Relaxed structures from a DFT study of Co on In's site in InAl3As4 (P-43m)

They can include metastable forms and reference structures, such as a clean host or a free molecule. Learned potentials proposed many of the starting structures, and made any amorphous part.

A periodic cell (Al18As24CoIn5, atomic moments summing to 1.9 μB), relaxed in r2SCAN with forces of up to 0.18 eV/Å left:
48
Lattice="-5.7807 -5.7807 5.7807 -5.7807 5.7807 5.7807 -5.7807 0 -11.5614" pbc="T T T"
Al -8.683 0.02 -8.657
As -7.33 1.54 -7.258
Al -8.713 -2.967 -5.806
In -5.819 -0.006 -5.778
Al -8.707 2.983 -5.773
As -10.162 -4.471 -4.38
As -13.057 -1.522 -4.281
As -7.331 -1.549 -4.296
As -10.057 1.534 -4.29
Al -11.573 -2.969 -2.935
Al -8.678 -0.003 -2.911
Al -2.892 -0.004 -2.891
Al -5.771 2.885 -2.887
Al -11.543 2.98 -2.944
As -10.052 -1.551 -1.554
As -13.038 1.54 -1.564
As -7.279 -4.283 -1.51
As -4.301 -1.489 -1.516
As -7.287 1.489 -1.502
As -10.05 4.294 -1.493
As -15.929 -1.295 -1.407
In -11.544 -0.002 -0.053
Al -8.671 -2.903 -0.003
In -5.79 -0.004 0.044
Al -8.668 2.888 -0.003
As -1.412 -1.288 1.404
As -10.062 -4.285 1.503
As -7.285 -1.55 1.547
As -13.037 -1.484 1.507
As -10.05 1.49 1.498
As -7.286 4.298 1.487
As -4.304 1.54 1.557
Al -5.769 -2.97 2.93
Al -14.448 -0.004 2.885
Al -8.66 -0.003 2.904
Al -11.57 2.884 2.878
Al -5.793 2.98 2.936
As -10.009 -1.55 4.287
As -4.281 -1.526 4.273
As -7.281 1.535 4.283
As -7.188 -4.471 4.383
Co -5.779 -5.777 5.777
Al -8.629 -2.965 5.8
In -11.519 -0.004 5.766
In -5.778 0.008 5.776
Al -8.63 2.983 5.765
As -10.009 1.539 7.256
Al -8.657 0.014 8.652

A periodic cell (Al18As24CoIn5, atomic moments summing to 3.2 μB), relaxed in r2SCAN with forces of up to 0.11 eV/Å left:
48
Lattice="-5.7807 -5.7807 5.7807 -5.7807 5.7807 5.7807 -5.7807 0 -11.5614" pbc="T T T"
Al -8.626 0.007 -8.707
As -7.298 1.521 -7.272
As -10.185 4.376 -7.155
Al -8.694 -2.913 -5.799
In -5.787 0 -5.77
Al -8.698 2.923 -5.775
As -10.181 -4.363 -4.41
As -7.305 -1.521 -4.284
As -10.054 1.503 -4.277
Al -11.574 -2.918 -2.92
Al -5.785 -2.891 -2.899
Al -8.667 -0.003 -2.89
Al -11.552 2.925 -2.923
Al -2.848 0.005 -2.847
As -7.304 -4.283 -1.533
As -10.052 -1.531 -1.531
As -4.282 -1.499 -1.506
As -13.062 1.524 -1.535
As -7.28 1.5 -1.497
As -10.055 4.288 -1.505
Al -8.669 -2.9 -0.003
In -11.556 -0.002 -0.037
In -5.778 -0.002 0.027
Al -8.668 2.897 -0.002
As -10.036 -4.282 1.527
As -13.055 -1.495 1.497
As -7.284 -1.528 1.522
As -10.058 1.501 1.492
As -4.279 1.525 1.531
As -7.282 4.293 1.498
Al -14.491 0.004 2.841
Al -11.557 -2.891 2.891
Al -5.768 -2.919 2.913
Al -8.672 -0.004 2.883
Al -5.789 2.927 2.918
As -4.253 -1.496 4.249
As -10.031 -1.525 4.274
As -7.287 1.504 4.271
As -7.16 -4.363 4.406
Co -5.782 -5.777 5.781
Al -8.645 -2.912 5.795
In -11.548 -0.002 5.758
In -5.778 -0.001 5.775
Al -8.643 2.921 5.77
As -7.159 4.374 7.154
As -7.305 -1.49 7.306
As -10.044 1.518 7.268
Al -8.714 0.007 8.702

A periodic cell (Al18As24CoIn5, charge +2), relaxed in r2SCAN:
48
Lattice="-5.7807 -5.7807 5.7807 -5.7807 5.7807 5.7807 -5.7807 0 -11.5614" pbc="T T T"
Al -8.648 0.065 -8.686
As -7.318 1.545 -7.251
Al -8.688 -2.905 -5.854
In -5.802 -0.007 -5.756
Al -8.701 2.94 -5.719
As -10.232 -4.448 -4.463
As -7.329 -1.552 -4.294
As -10.047 1.496 -4.275
Al -11.624 -2.914 -2.917
Al -8.664 -0.026 -2.891
Al -2.878 -0.049 -2.869
Al -11.498 2.941 -2.939
Al -5.77 2.864 -2.879
As -7.311 -4.297 -1.551
As -10.045 -1.571 -1.553
As -13.046 1.551 -1.564
As -4.316 -1.498 -1.511
As -7.287 1.484 -1.5
As -10.06 4.294 -1.496
As -16.004 -1.308 -1.329
In -11.543 -0.011 -0.07
Al -8.67 -2.932 -0.008
In -5.795 -0.006 0.049
Al -8.672 2.877 -0.009
As -1.354 -1.317 1.328
As -10.031 -4.296 1.534
As -7.29 -1.568 1.533
As -13.026 -1.493 1.497
As -10.055 1.484 1.485
As -7.285 4.3 1.477
As -4.302 1.554 1.557
Al -5.724 -2.917 2.899
Al -14.466 -0.049 2.855
Al -8.675 -0.028 2.872
Al -11.574 2.864 2.862
Al -5.852 2.946 2.924
As -4.253 -1.486 4.236
As -10.008 -1.558 4.272
As -7.296 1.495 4.263
As -7.116 -4.446 4.452
In -11.534 -0.012 5.732
Al -8.639 2.939 5.709
Co -5.787 -5.766 5.779
Al -8.653 -2.905 5.845
In -5.778 0.014 5.771
As -10.031 1.541 7.239
As -7.309 -1.476 7.31
Al -8.697 0.068 8.672

A periodic cell (Al18As24CoIn5, charge +2, atomic moments summing to 1.7 μB), relaxed in r2SCAN with forces of up to 0.22 eV/Å left:
48
Lattice="-5.7807 -5.7807 5.7807 -5.7807 5.7807 5.7807 -5.7807 0 -11.5614" pbc="T T T"
As -7.319 1.539 -7.274
Al -8.686 -2.925 -5.844
In -5.801 -0.011 -5.766
Al -8.676 2.945 -5.758
As -10.184 -4.449 -4.471
As -7.325 -1.544 -4.298
As -10.046 1.523 -4.296
Al -11.604 -2.96 -2.962
Al -11.511 2.975 -2.967
Al -14.431 0.023 -2.895
Al -8.675 -0.019 -2.907
Al -5.767 2.879 -2.879
Al -2.886 -0.029 -2.844
As -10.048 -1.581 -1.57
As -13.026 1.571 -1.582
As -7.303 -4.291 -1.541
As -4.319 -1.495 -1.497
As -7.293 1.492 -1.497
As -10.051 4.311 -1.511
As -15.91 -1.277 -1.358
In -11.526 -0.01 -0.072
Al -8.671 -2.927 -0.001
Al -8.667 2.897 -0.001
In -5.807 -0.011 0.061
As -1.429 -1.269 1.358
As -10.042 -4.293 1.535
As -13.016 -1.488 1.488
As -10.044 1.493 1.493
As -7.285 4.318 1.504
As -7.289 -1.577 1.559
As -4.316 1.571 1.575
Al -14.454 -0.031 2.838
Al -8.663 -0.019 2.9
Al -2.909 0.027 2.891
Al -11.578 2.877 2.872
Al -5.741 -2.961 2.955
Al -5.825 2.977 2.959
As -10.014 -1.545 4.289
As -4.27 -1.497 4.264
As -7.292 1.524 4.289
As -7.168 -4.447 4.475
Al -8.655 -2.922 5.837
In -11.534 -0.007 5.754
In -5.778 0.005 5.776
Al -8.66 2.944 5.751
Co -5.779 5.737 5.775
As -7.289 -1.491 7.29
As -10.02 1.539 7.273

A periodic cell (Al18As24CoIn5, charge +2, atomic moments summing to 3 μB), relaxed in r2SCAN with forces of up to 0.15 eV/Å left:
48
Lattice="-5.7807 -5.7807 5.7807 -5.7807 5.7807 5.7807 -5.7807 0 -11.5614" pbc="T T T"
As -7.168 -1.286 -10.163
As -7.345 1.551 -7.262
Al -8.701 -2.966 -5.817
In -5.825 -0.006 -5.77
Al -8.699 2.975 -5.746
As -10.185 -4.461 -4.38
As -7.332 -1.558 -4.297
As -10.056 1.524 -4.296
Al -11.593 -2.958 -2.93
Al -14.424 0.013 -2.914
Al -8.675 -0.012 -2.915
Al -2.903 -0.005 -2.887
Al -5.771 2.883 -2.889
Al -11.509 2.962 -2.935
As -10.047 -1.559 -1.563
As -13.026 1.549 -1.567
As -7.278 -4.283 -1.512
As -4.306 -1.481 -1.512
As -7.295 1.497 -1.506
As -10.051 4.316 -1.497
Al -8.673 -2.915 -0.001
In -11.517 -0.015 -0.047
In -5.816 -0.017 0.038
Al -8.667 2.899 -0.002
As -10.066 -4.287 1.506
As -13.028 -1.475 1.504
As -10.041 1.5 1.504
As -7.285 4.322 1.489
As -7.29 -1.558 1.552
As -4.314 1.552 1.559
Al -5.75 -2.959 2.925
Al -14.435 -0.006 2.881
Al -8.664 -0.014 2.906
Al -2.915 0.021 2.908
Al -11.574 2.883 2.881
Al -5.826 2.965 2.925
As -10.009 -1.559 4.286
As -4.272 -1.528 4.273
As -7.283 1.525 4.287
As -7.166 -4.461 4.386
Al -8.635 2.972 5.738
Al -8.642 -2.962 5.807
In -11.51 -0.002 5.759
In -5.778 -0.001 5.774
Co -5.779 5.778 5.777
As -7.286 -1.522 7.28
As -9.994 1.551 7.265
As -10.175 -1.292 10.164

A periodic cell (Al18As24CoIn5, charge -2, atomic moments summing to 1.8 μB), relaxed in r2SCAN with forces of up to 0.18 eV/Å left:
48
Lattice="-5.7807 -5.7807 5.7807 -5.7807 5.7807 5.7807 -5.7807 0 -11.5614" pbc="T T T"
Al -8.636 -0.034 -8.7
As -7.296 1.52 -7.292
In -5.795 0.005 -5.789
Al -8.709 2.944 -5.83
Al -8.745 -2.954 -5.75
As -10.22 -4.429 -4.439
As -7.309 -1.514 -4.286
As -10.065 1.531 -4.286
Al -11.531 -2.957 -2.965
Al -5.784 -2.872 -2.888
Al -8.681 0.016 -2.903
Al -11.61 2.947 -2.933
Al -2.823 0.059 -2.827
As -7.296 -4.275 -1.519
As -10.061 -1.517 -1.531
As -4.261 -1.495 -1.509
As -13.081 1.523 -1.525
As -7.279 1.506 -1.497
As -10.055 4.288 -1.519
Al -8.67 -2.876 -0.001
In -11.578 0.001 -0.035
In -5.76 -0.001 0.025
Al -8.67 2.915 -0.002
As -1.409 -1.37 1.407
As -10.047 -4.275 1.514
As -13.077 -1.491 1.501
As -7.278 -1.513 1.526
As -10.062 1.506 1.494
As -4.26 1.52 1.519
As -7.283 4.292 1.512
Al -14.518 0.058 2.821
Al -11.558 -2.872 2.882
Al -8.661 0.016 2.9
Al -5.732 2.944 2.924
Al -5.811 -2.956 2.96
As -10.03 -1.517 4.28
As -4.269 -1.51 4.266
As -7.276 1.532 4.282
As -7.122 -4.429 4.435
Al -8.594 -2.954 5.746
In -11.543 0.007 5.778
In -5.778 -0.013 5.775
Al -8.629 2.946 5.828
Co -5.773 5.673 5.77
As -7.287 -1.506 7.288
As -10.045 1.52 7.288
Al -8.703 -0.032 8.694
As -10.143 -1.38 10.141

A periodic cell (Al18As24CoIn5, charge -4), relaxed in r2SCAN with forces of up to 0.14 eV/Å left:
48
Lattice="-5.7807 -5.7807 5.7807 -5.7807 5.7807 5.7807 -5.7807 0 -11.5614" pbc="T T T"
As -7.318 1.5 -7.319
Al -8.77 2.94 -5.881
In -5.803 0.015 -5.805
Al -8.793 -2.992 -5.731
As -10.277 -4.482 -4.468
As -12.854 4.453 -4.483
As -7.316 -1.515 -4.293
As -10.082 1.509 -4.292
Al -11.533 -2.987 -2.99
Al -11.668 2.931 -2.966
Al -5.797 -2.864 -2.877
Al -8.695 0.01 -2.908
Al -2.797 0.057 -2.817
As -7.318 -4.273 -1.516
As -10.085 -1.514 -1.527
As -4.243 -1.515 -1.506
As -13.126 1.496 -1.52
As -7.287 1.507 -1.505
As -10.083 4.263 -1.531
Al -8.681 -2.856 -0.002
In -11.614 -0.004 -0.028
In -5.749 -0.005 0.006
Al -8.685 2.911 -0.007
As -10.051 -4.273 1.508
As -13.118 -1.51 1.487
As -7.274 -1.508 1.517
As -10.084 1.508 1.494
As -4.238 1.494 1.501
As -7.281 4.263 1.511
Al -2.8 -0.098 2.787
Al -14.564 0.058 2.799
Al -11.575 -2.865 2.863
Al -8.672 0.012 2.893
Al -5.699 2.925 2.945
Al -5.828 -2.989 2.973
As -4.257 -1.534 4.242
As -10.05 -1.517 4.274
As -7.285 1.511 4.278
As -7.086 -4.481 4.451
As -4.499 4.443 4.455
Al -8.569 -2.988 5.713
In -5.788 -0.059 5.766
In -11.56 0.014 5.786
Co -5.784 5.776 5.763
Al -8.591 2.944 5.867
As -7.316 -1.529 7.297
As -10.045 1.501 7.3
Al -8.778 -0.095 8.752

A periodic cell (Al18As24CoIn5, charge -3, atomic moments summing to 1.6 μB), relaxed in r2SCAN with forces of up to 0.16 eV/Å left:
48
Lattice="-5.7807 -5.7807 5.7807 -5.7807 5.7807 5.7807 -5.7807 0 -11.5614" pbc="T T T"
As -7.301 1.516 -7.311
Al -8.735 2.941 -5.859
Al -8.731 -2.946 -5.755
In -5.778 0.022 -5.802
Co -11.506 -5.755 -5.748
As -10.144 -4.368 -4.361
As -7.299 -1.491 -4.297
As -10.055 1.528 -4.285
Al -11.537 -2.945 -2.952
Al -11.629 2.938 -2.96
Al -5.78 -2.844 -2.884
Al -8.672 0.019 -2.897
Al -2.826 0.053 -2.84
As -7.283 -4.255 -1.504
As -10.065 -1.495 -1.521
As -4.234 -1.508 -1.498
As -13.088 1.519 -1.523
As -7.274 1.528 -1.501
As -10.065 4.278 -1.541
Al -8.664 -2.846 0.004
In -11.581 0.009 -0.016
In -5.744 0.003 0.008
Al -8.668 2.935 -0.001
As -1.372 -1.369 1.365
As -10.045 -4.254 1.507
As -13.099 -1.499 1.49
As -7.256 -1.505 1.524
As -10.059 1.528 1.501
As -4.245 1.515 1.51
As -7.271 4.276 1.529
Al -2.823 -0.046 2.818
Al -14.493 0.051 2.843
Al -11.554 -2.845 2.877
Al -8.659 0.014 2.89
Al -5.717 2.927 2.943
Al -5.804 -2.971 2.96
As -10.027 -1.506 4.289
As -4.253 -1.517 4.251
As -7.282 1.523 4.279
As -7.148 -4.424 4.394
As -4.414 4.405 4.387
Al -8.582 -2.969 5.739
In -11.547 0.014 5.794
In -5.772 -0.024 5.772
Al -8.601 2.93 5.85
As -7.296 -1.511 7.294
As -10.036 1.509 7.303
Al -8.731 -0.047 8.73

A periodic cell (Al18As24CoIn5, charge -1, atomic moments summing to 2.5 μB), relaxed in r2SCAN with forces of up to 0.14 eV/Å left:
48
Lattice="-5.7807 -5.7807 5.7807 -5.7807 5.7807 5.7807 -5.7807 0 -11.5614" pbc="T T T"
Al -8.629 -0.015 -8.707
As -7.299 1.522 -7.283
Al -8.716 -2.93 -5.776
In -5.792 0.001 -5.786
Al -8.713 2.932 -5.807
As -10.172 -4.388 -4.396
As -7.303 -1.52 -4.286
As -10.056 1.51 -4.278
Al -11.551 -2.934 -2.938
Al -5.781 -2.885 -2.892
Al -8.672 0 -2.896
Al -11.585 2.933 -2.938
Al -2.846 0.025 -2.85
As -7.292 -4.282 -1.52
As -10.057 -1.525 -1.527
As -4.267 -1.503 -1.505
As -13.071 1.524 -1.53
As -7.28 1.501 -1.497
As -10.058 4.281 -1.517
Al -8.669 -2.893 -0.003
In -11.571 -0.001 -0.033
In -5.764 -0.001 0.023
Al -8.67 2.905 -0.002
As -1.39 -1.382 1.387
As -10.047 -4.282 1.513
As -13.07 -1.499 1.498
As -7.28 -1.521 1.52
As -10.059 1.501 1.492
As -4.27 1.524 1.526
As -7.28 4.285 1.509
Al -14.493 0.025 2.844
Al -11.56 -2.885 2.885
Al -5.79 -2.934 2.932
Al -8.668 0 2.89
Al -5.757 2.934 2.932
As -10.035 -1.523 4.277
As -4.262 -1.502 4.258
As -7.285 1.511 4.274
As -7.17 -4.387 4.392
Co -5.779 -5.776 5.777
Al -8.624 -2.93 5.771
In -11.545 0 5.774
In -5.779 -0.005 5.776
Al -8.626 2.932 5.803
As -7.296 -1.5 7.297
As -10.043 1.521 7.278
Al -8.711 -0.015 8.701
As -10.168 -1.384 10.169

A periodic cell (Al18As24CoIn5, charge +1, atomic moments summing to 1.1 μB), relaxed in r2SCAN with forces of up to 0.24 eV/Å left:
48
Lattice="-5.7807 -5.7807 5.7807 -5.7807 5.7807 5.7807 -5.7807 0 -11.5614" pbc="T T T"
Al -8.675 0.043 -8.664
As -7.306 1.533 -7.262
Al -8.681 -2.919 -5.844
In -11.554 0.024 -5.784
In -5.789 0 -5.761
Al -8.672 2.958 -5.76
As -10.183 -4.445 -4.463
As -13.06 -1.487 -4.269
As -7.323 -1.537 -4.298
As -10.042 1.534 -4.291
Al -11.517 2.984 -2.959
Al -11.597 -2.949 -2.945
Al -14.434 0.038 -2.901
Al -8.669 -0.002 -2.902
Al -5.761 2.884 -2.873
Al -2.879 -0.034 -2.849
As -10.045 -1.563 -1.563
As -13.028 1.561 -1.578
As -7.301 -4.285 -1.54
As -4.317 -1.497 -1.502
As -7.278 1.489 -1.492
As -10.045 4.303 -1.501
As -15.905 -1.284 -1.364
In -11.535 0.006 -0.073
Al -8.665 -2.91 -0.002
Al -8.661 2.893 -0.002
In -5.786 0.004 0.065
As -1.421 -1.276 1.366
As -10.029 -4.284 1.538
As -13.01 -1.49 1.493
As -10.045 1.493 1.489
As -7.279 4.309 1.498
As -7.28 -1.561 1.557
As -4.303 1.562 1.575
Al -14.449 -0.036 2.847
Al -5.735 -2.948 2.941
Al -8.658 -0.002 2.897
Al -11.571 2.881 2.866
Al -5.809 2.985 2.954
As -10.004 -1.538 4.288
As -4.268 -1.491 4.265
As -7.286 1.535 4.287
As -7.159 -4.44 4.469
Al -8.651 -2.916 5.84
In -11.533 0 5.752
Al -8.652 2.961 5.755
Co -5.773 5.753 5.775
As -10.022 1.534 7.262

A periodic cell (Al18As24CoIn5, charge +1, atomic moments summing to 2.5 μB), relaxed in r2SCAN with forces of up to 0.18 eV/Å left:
48
Lattice="-5.7807 -5.7807 5.7807 -5.7807 5.7807 5.7807 -5.7807 0 -11.5614" pbc="T T T"
As -7.169 -1.313 -10.167
As -7.332 1.531 -7.252
Al -8.688 -2.954 -5.825
In -5.816 -0.008 -5.766
Al -8.688 2.972 -5.747
As -10.178 -4.446 -4.387
As -13.061 -1.523 -4.277
As -7.332 -1.55 -4.291
As -10.057 1.531 -4.29
Al -11.589 -2.951 -2.909
Al -8.673 -0.003 -2.906
Al -2.898 -0.013 -2.891
Al -5.772 2.881 -2.884
Al -11.513 2.967 -2.922
As -10.044 -1.551 -1.554
As -13.03 1.532 -1.567
As -7.284 -4.282 -1.517
As -4.314 -1.481 -1.516
As -7.286 1.491 -1.502
As -10.045 4.306 -1.483
In -11.528 -0.003 -0.052
Al -8.67 -2.907 -0.003
In -5.805 -0.005 0.043
Al -8.667 2.884 -0.003
As -10.057 -4.282 1.51
As -7.292 -1.55 1.546
As -13.025 -1.475 1.506
As -10.05 1.494 1.497
As -7.291 4.312 1.478
As -4.314 1.532 1.56
Al -5.752 -2.953 2.904
Al -14.442 -0.014 2.885
Al -8.665 -0.003 2.897
Al -2.906 0.026 2.902
Al -11.571 2.879 2.875
Al -5.823 2.969 2.913
As -10.007 -1.55 4.28
As -4.277 -1.528 4.269
As -7.281 1.531 4.284
As -7.173 -4.444 4.392
Al -8.648 2.971 5.738
Co -5.78 -5.777 5.778
Al -8.655 -2.951 5.818
In -11.518 -0.006 5.754
In -5.778 0.011 5.776
As -10.006 1.529 7.253
Al -8.652 0.018 8.654
As -10.175 -1.317 10.168

A periodic cell (Al18As24CoIn5, charge +1, atomic moments summing to 3.8 μB), relaxed in r2SCAN:
48
Lattice="-5.7807 -5.7807 5.7807 -5.7807 5.7807 5.7807 -5.7807 0 -11.5614" pbc="T T T"
Al -8.653 0.036 -8.681
As -7.308 1.526 -7.263
Al -8.677 -2.9 -5.823
In -5.789 -0.006 -5.769
Al -8.685 2.925 -5.743
As -10.154 -4.36 -4.374
As -13.079 -1.492 -4.259
As -7.31 -1.528 -4.284
As -10.05 1.506 -4.276
Al -11.598 -2.903 -2.897
Al -8.666 -0.006 -2.891
Al -2.878 -0.02 -2.875
Al -11.518 2.926 -2.913
Al -5.774 2.877 -2.882
As -7.296 -4.286 -1.528
As -10.044 -1.538 -1.531
As -4.295 -1.5 -1.516
As -13.054 1.532 -1.546
As -7.284 1.495 -1.498
As -10.049 4.287 -1.497
As -15.939 -1.394 -1.401
Al -8.67 -2.914 -0.001
In -11.552 -0.003 -0.038
In -5.782 -0.002 0.025
Al -8.669 2.884 -0.002
As -1.407 -1.398 1.4
As -10.045 -4.288 1.521
As -13.043 -1.496 1.507
As -7.289 -1.534 1.522
As -10.055 1.495 1.493
As -4.287 1.533 1.542
As -7.289 4.291 1.492
Al -5.744 -2.906 2.889
Al -14.461 -0.022 2.87
Al -8.674 -0.008 2.882
Al -11.568 2.877 2.874
Al -5.823 2.926 2.906
As -10.028 -1.532 4.275
As -4.259 -1.498 4.25
As -7.291 1.504 4.269
As -7.186 -4.362 4.373
Al -8.655 2.923 5.738
Co -5.781 -5.777 5.781
Al -8.661 -2.9 5.819
In -11.546 -0.007 5.757
In -5.777 0.008 5.775
As -10.033 1.524 7.259
Al -8.685 0.035 8.674

A periodic cell (Al36As48CoIn11, atomic moments summing to 1.9 μB), relaxed in r2SCAN:
96
Lattice="5.7807 11.5614 5.7807 5.7807 5.7807 -11.5614 -5.7807 11.5614 -5.7807" pbc="T T T"
As 1.373 18.729 -15.937
Al 0.025 14.496 -14.485
Al 2.85 17.369 -14.487
As 4.273 13.084 -13.067
As 1.511 15.852 -13.059
Al 2.946 8.655 -11.577
In -0.008 11.58 -11.555
Al 2.893 14.467 -11.553
In 0.002 17.357 -11.561
Al 2.896 20.242 -11.565
As 4.285 10.066 -10.054
As 4.284 15.854 -10.054
As 1.511 18.859 -10.051
As 4.282 21.628 -10.06
As 1.507 13.078 -10.044
As -1.505 15.848 -10.049
Al 2.955 5.817 -8.726
Al -0.002 8.688 -8.669
Al 5.806 8.654 -8.71
Al 2.899 11.565 -8.667
Al -0.008 14.457 -8.659
Al 5.794 14.472 -8.668
Al 2.89 17.349 -8.664
Al 5.794 20.246 -8.672
Al 2.903 23.142 -8.68
Al -2.953 11.574 -8.618
As 4.289 7.311 -7.291
As 1.504 10.071 -7.28
As 7.285 10.052 -7.297
As -1.528 13.078 -7.276
As 4.279 13.089 -7.29
As 1.498 15.848 -7.274
As 7.298 15.864 -7.29
As 4.273 18.87 -7.288
As 1.511 21.643 -7.287
As 7.3 21.614 -7.269
As 4.287 24.662 -7.305
As 10.176 18.737 -7.163
Al 2.898 2.911 -5.786
In 0.013 5.807 -5.79
Al -2.926 8.713 -5.778
Al 2.903 8.691 -5.78
In -0.009 11.578 -5.773
In 5.805 11.59 -5.791
Al -2.949 14.418 -5.761
Al 2.894 14.465 -5.774
Al 8.724 14.504 -5.804
In -0.018 17.353 -5.769
In 5.791 17.367 -5.784
Al 2.883 20.247 -5.776
As 10.199 15.941 -4.4
As 1.515 7.307 -4.27
As -1.511 10.071 -4.272
As 4.295 10.081 -4.278
As 1.508 13.081 -4.272
As 7.324 13.107 -4.292
As -1.528 15.817 -4.285
As 4.283 15.861 -4.28
As 1.493 18.87 -4.262
As 7.299 18.877 -4.283
As 4.24 21.642 -4.249
Al -2.881 5.78 -2.885
Al 2.889 5.789 -2.882
Al 0 8.692 -2.886
Al 5.791 8.688 -2.889
Al 2.902 11.578 -2.89
Al -0.006 14.46 -2.888
Al 5.802 14.478 -2.906
Al -2.891 17.335 -2.896
Al 2.889 17.357 -2.889
Al 0.001 20.272 -2.865
Al -0.009 2.868 -2.844
As 1.503 4.282 -1.497
As 4.273 7.307 -1.507
As 1.51 10.079 -1.503
As -1.522 13.074 -1.522
As 4.286 13.1 -1.517
As 1.505 15.848 -1.506
As 7.323 15.87 -1.539
As -1.511 18.851 -1.524
As 4.259 18.878 -1.501
As 1.363 21.705 -1.373
Co 0.011 0.016 -0.006
In 0.003 5.801 0.004
Al 2.893 8.691 0.005
In 0.004 11.591 0.003
In 5.779 11.586 -0.003
Al 2.898 14.472 0.006
In 0 17.364 -0.004
As 1.514 7.3 1.511
As 4.28 10.076 1.503
As 1.531 13.079 1.518
As 7.283 13.088 1.508
As 4.303 15.834 1.516
As 1.519 18.847 1.513
Al 2.942 11.596 2.926

A periodic cell (Al36As48CoIn11, charge -2, atomic moments summing to 1.8 μB), relaxed in r2SCAN:
96
Lattice="5.7807 11.5614 5.7807 5.7807 5.7807 -11.5614 -5.7807 11.5614 -5.7807" pbc="T T T"
As 1.373 18.696 -15.967
Al 2.827 17.378 -14.513
Al 2.902 23.118 -14.437
As 4.267 13.07 -13.073
As 1.504 15.833 -13.085
As 4.255 18.846 -13.085
Al 2.877 14.457 -11.567
In 0.002 17.349 -11.589
Al 2.895 20.238 -11.568
As 4.283 10.039 -10.06
As 1.506 13.061 -10.051
As -1.5 15.841 -10.068
As 4.284 15.831 -10.058
As 1.51 18.85 -10.054
As 4.286 21.618 -10.059
As 7.291 13.067 -10.049
As 7.297 18.845 -10.043
Al 5.831 8.599 -8.736
Al 2.897 11.538 -8.679
Al -0.015 14.439 -8.667
Al 5.798 14.46 -8.653
Al 2.891 17.332 -8.671
Al 0.001 20.233 -8.667
Al 5.796 20.239 -8.665
Al 2.895 23.117 -8.663
Al 8.661 23.114 -8.679
Al 5.737 26.065 -8.732
Al 8.715 17.37 -8.625
As 4.268 7.29 -7.312
As 7.278 10.04 -7.303
As 1.492 10.059 -7.279
As -1.534 13.07 -7.291
As 4.269 13.067 -7.293
As 1.491 15.837 -7.279
As 7.31 15.834 -7.274
As 4.271 18.851 -7.293
As 1.501 21.618 -7.272
As 7.29 21.618 -7.263
As 4.271 24.644 -7.301
As 10.119 18.782 -7.219
Al 2.892 8.658 -5.793
In -0.029 11.569 -5.777
In 5.804 11.57 -5.788
Al 2.892 14.452 -5.777
In -0.009 17.35 -5.756
In 5.804 17.35 -5.785
Al 2.895 20.227 -5.766
Al 8.712 20.186 -5.809
In 5.756 23.123 -5.78
Al 2.88 25.989 -5.769
Al -2.958 14.38 -5.727
Al 8.746 14.51 -5.721
As 10.221 15.968 -4.415
As 1.508 7.28 -4.272
As -1.524 10.052 -4.276
As 4.281 10.057 -4.288
As 1.506 13.07 -4.269
As 7.31 13.077 -4.271
As -1.523 15.821 -4.282
As 4.288 15.837 -4.279
As 7.314 18.835 -4.268
As 1.507 18.857 -4.25
As 4.266 21.612 -4.25
Al 8.747 17.274 -2.955
Al 2.88 5.757 -2.881
Al -0.009 8.676 -2.901
Al 2.889 11.551 -2.888
Al 5.794 14.446 -2.883
Al -0.009 14.457 -2.883
Al 2.897 17.336 -2.884
Al 5.79 20.208 -2.898
Al 0.057 20.29 -2.814
Al 2.826 23.054 -2.814
As 1.5 4.257 -1.496
As 4.266 7.286 -1.51
As 1.502 10.05 -1.495
As 4.266 13.07 -1.508
As 1.502 15.836 -1.493
As 7.312 15.831 -1.514
As -1.513 18.869 -1.512
As 4.26 18.861 -1.507
As 1.37 21.743 -1.34
In -0.002 5.774 -0.001
Al 2.906 8.679 0.02
In -0.003 11.588 -0.002
In 5.775 11.569 0.025
Al 2.895 14.457 0.018
In 5.782 17.34 -0.024
In -0.001 17.375 0
Al 2.831 20.282 -0.041
As 4.286 10.053 1.531
As 7.292 13.053 1.535
As 4.297 15.838 1.511
As 1.513 18.861 1.514
Al 5.748 14.405 2.934
Co 5.722 11.62 5.716
